Calculated properties

formula  space group  system  theory  remark  result
gaseous RhFCl  -  name: chlorofluororhodium  binary-encounter-Bethe (BEB) theory on Hartree-Fock orbitals with an ωB97M-V threshold  not checked against measurements  Maxwellian electron-impact ionization rate coefficient at T_e = 2 eV 1.2e-16 m³/s; Maxwellian electron-impact ionization rate coefficient at T_e = 3 eV 1.2e-15 m³/s; Maxwellian electron-impact ionization rate coefficient at T_e = 5 eV 9e-15 m³/s
hafnium zirconate (HfZrO4)  Pc  N_O–Y_Zr pair, an ordered alloy, in its lowest form at each charge  DD-r2SCAN  not checked against measurements  relaxation volume in charge state 0 10.0 Å3; slope of the defect formation energy versus biaxial strain in the (001) plane (tensile positive) for charge state 0 -143 meV/%; strain coefficient of the formation energy for uniaxial stress along [100], tension positive, charge state q = 0 44 meV/%
reaction cyclo[CH(Si)CHCHCHCH]* → (Cp)* + Si* on Si/Ti-terminated Ti5Si3(0001)  -  -  rev-vdW-DF2  the program warned about an electronic state  Si–C distance in the transition state, breaking bond 2.34 Å; imaginary frequency of the transition state (magnitude, rigid slab) 152 cm-1; Q_ads^TS (Bader, net) -1.06 e; ΔE_ZPE‡ for the forward reaction -0.02 eV
tantalum(III) nitride (TaN)  P-6m2  Rh_Ta defect, rich limits set by the pure elements or spontaneous vacancies, ignoring other compounds  PBEsol on r2SCAN geometries  not checked against measurements  solution energy of Rh under Ta-rich conditions, relative to bulk Rh 3.63 eV; solution energy of Rh under N-rich conditions, relative to bulk Rh 0.97 eV
additional B atom in a-Al60Ti40  -  in one cell, at the highest saddle of the easiest endless path, with nearby atoms Al 2.01, Ti 2.05, Ti 2.17, Al 2.25, Ti 2.31 Å away, without zero-point energy  RPBE on rescaled r2SCAN geometries  not checked against measurements; a learned potential made the glass  activation energy of permeation per atom, relative to α-rhombohedral B 1.01 eV; activation energy for diffusion 1.77 eV
ferroelectric o-phase (Pca21) Hf0.5Zr0.5O2 (001) layer between two grounded Ti-terminated TiN (111) contacts  -  8 cation planes thick, ordered alloy, rock-salt TiN strained to fit the film, abrupt single-domain model, polarization counted from cubic fluorite, with Al in place of the metal of the electrode's first plane at its top interface, polarized away from the top interface  RPBE on r2SCAN+rVV10 geometries  not checked against measurements; the film became distorted at an interface  electric field in the film perpendicular to the interfaces (positive in the polarisation direction) -2.3 MV/cm
wurtzite gallium mononitride  P63mc  Mn_Ga–Sc_Ga pair, charge +1, spin 3/2, about Cs symmetry, nucleus: Ga with 4 N at 1.92 to 1.97 Å, 3.24 Å from the atom with the most spin, mean of 2 alike  HSE06 hybrid DFT  -  ⁶⁹Ga nuclear quadrupole coupling eQV_zz/h 16.0 MHz; η_EFG 0.63; integrated spin magnetization in the atom's Voronoi volume 0.011 electrons; s-orbital spin population in the atom's PAW sphere 0.003 electrons; PAW-sphere p spin population of the atom 0.007 electrons
transition state for diffusion of B into the Si/Ti-terminated C54-TiSi2(131) surface  -  axes a < b < c, 1.4 B atoms/nm², between its most stable site up to 2.15 Å deep and that 2.15 to 4.3 Å deep  rev-vdW-DF2  the saddle leads to a state with a displaced host atom  maximum host-atom displacement Δr_max 1.27 Å; strain energy in the host matrix 1.48 eV
a-Ga-Zn-O (cation ratio Ga:Zn = 2:1)  -  O atom (bonded to 2 Ga and 1 Zn; 2.64 Å from the defect) at an O vacancy (charge 0; the missing O was bonded to 2 Ga and 1 Zn; nearest metals Zn at 1.5 Å, Ga at 1.6 Å, Ga at 1.8 Å, Ga at 3.1 Å and Ga at 3.3 Å)  r2SCAN meta-GGA  such values missed their lab check; a learned potential made the glass  NQCC C_Q for ¹⁷O -5.66 MHz; quadrupolar asymmetry 0.62
clean (0001) surface of ruthenium  -  band of the Si-H stretch of SiH bonded to three Ru (one mode per cell) at the reacting site before the step SiH2* → SiH* + H* (earlier: SiH4 dissociates at its bond to H, then the fragment gives H to the face), 1.0 nm² cell  rev-vdW-DF2  not checked against measurements; one H had left the Si atom beforehand, which the equation doesn't show  out-of-plane IR intensity per cell 39 km/mol
hydroxylated α-cristobalite SiO2(101) (single silanols, 4.9 OH/nm²)  -  surface O atom (bonded to H and Si, and to La of the adsorbate; 0.2 Å below the adsorbate-free surface's top heavy atom) beside the adsorbed product of the step O-La(C5H5)2* + O3 → O-La(C5H5)(C5H5O3)* (earlier: LaCp3 binds at O-H and loses Cp as CpH), coverage 0.61 per nm²  r2SCAN ΔSCF on r2SCAN+rVV10 geometries  its lab check passed, but had no case like this; the product may have lower forms  binding energy E_b of the oxygen 1s level with respect to the vacuum level of the surface without adsorbates (calibrated to one measured line) 537.94 eV; E_B(O 1s) − E_B(substrate O 1s) -0.03 eV; initial-state part of BE(O 1s) − BE(substrate O 1s) 0.37 eV; final-state relaxation term in BE(O 1s) − BE(substrate O 1s) -0.40 eV
Co–NO bond cleavage in adsorbed Co(NO), giving Co* + NO*, on Co/Si-terminated CoSi2(110)  -  -  r2SCAN+rVV10//rev-vdW-DF2  the same calculation in rev-vdW-DF2 missed its lab check  E_a from the adsorbed reactant 0.44 eV